1. ScAsTe (Pnma, No. 62): HSE06 formation energy per atom -1.11 eV per atom
2. calcite-type FeBO3 (R-3c, No. 167): r2SCAN formation energy per atom -2.12 eV per atom